DFT results

With DFT (PBEsol), we obtain for Ge2TeS3 [C2] (+1% uniaxial strain along [010], other dimensions held) a median energy of optical transitions of 4.495 eV, an elastic strain energy of 0.166 meV/atom and a σ (uniaxial, tension positive) of 0.399 GPa.